Simulation summary

the gas-phase dissociative ionization e⁻ + Nb(OH)2 → Nb(OH)⁺ + OH + 2 e⁻ | ωB97M-V//ωB97X-D3(BJ) (remark: not checked against measurements) | 0 K thermochemical threshold energy 11.98 eV
gaseous WCl3Br, name: bromotrichlorotungsten | ωB97M-V//ωB97X-D3(BJ) (remark: not checked against measurements) | vertical ionization energy 8.41 eV | adiabatic IP 8.18 eV | electron affinity at the fixed neutral geometry 1.72 eV | AEA 2.34 eV | negative-ion vertical detachment energy 2.95 eV
β-gallium(III) oxide (space group C2/m, monoclinic), Ga-site vanadium, charge +2, on the Ga site with 4 O at 1.84 to 1.87 Å, atom: Ga with 4 O at 1.82 to 1.93 Å, 3.1 Å from the defect | r2SCAN ΔSCF (remark: such values missed their lab check, which had only other elements) | Ga 2p core-level shift relative to the same site in the perfect crystal 0.94 eV | Ga 2p core-level binding energy shift relative to the average over Ga sites in the perfect crystal 0.98 eV | initial-state component of the gallium 2p XPS chemical shift, referenced to the same crystallographic site in the defect-free host 1.00 eV | screening contribution to the Ga 2p binding-energy shift with respect to the corresponding site in the pristine crystal -0.06 eV
SiH3I(ads) → SiH3(ads) + I(ads) on Si-terminated NiSi2(111) | RPBE//rev-vdW-DF2 (remark: not checked against measurements) | reaction energy for separately adsorbed reactants and products -0.88 eV